otherwise clean Ge(001)-2×1, with its top layer of Si, reaction Cl* + H* → HCl(g) (recombinative desorption) at neighbouring atoms of two dimers in one row (Si-Cl and Si-H), 2.56 nm² cell by rev-vdW-DF2//r²SCAN+rVV10 (remark: r2SCAN+rVV10 missed its lab check on barriers; a state with two lone dangling bonds may have a lower, spin-polarized form; the saddle may be that of another motion) → forward reaction barrier, E_a,fwd 1.97 eV, reverse activation energy from the adsorbed products 0.04 eV, ΔE‡_overall, largest rise from any state to a subsequent one, desorption step included 2.27 eV
SiOCN (amorphous, 11 at% H, model formula Si₄₀O₄₀N₁₈C₁₀H₁₄), reaction Si-C + NH3 → Si-NH2 + H-C of one molecule with one Si-C bond, mean over 3 typical bonds by r²SCAN on r²SCAN+rVV10 geometries (remark: barely checked against measurements; the glass is a bond-switching model; probably about 0.2 eV too low, to judge by coupled cluster on molecules; at some sites it includes the molecule's move from another atom, where it may react more easily) → transition-state energy above the molecule's lowest state beside the bond 2.64 eV
amorphous HfO2 with 6.7 OH per nm², reaction O-H* + TiCl4 → O-TiCl3* + HCl, 1.19 nm² cell by HSE06-D3(BJ)//r²SCAN+rVV10 (remark: r2SCAN+rVV10 missed its lab check on barriers; includes a surface proton's move; one patch of a glass that a learned potential made; the adsorbed molecule has a nearly broken bond) → barrier height measured from the adsorbed state 0.90 eV
bare Cu(111), reaction C2H5O* → C2H4O + H* at a full inhibitor layer of ethanol (bound by EtOH → C2H5O* + ½ H2; 4.7 per nm²), 1.48 nm² cell by optB88-vdW//r²SCAN+rVV10 (remark: r2SCAN+rVV10 missed its lab check on layers' densities and losses) → activation energy (E_act) 1.06 eV, reaction energy with products adsorbed 0.69 eV, reaction energy with products at infinite separation 1.08 eV, byproduct desorption energy, E_des 0.39 eV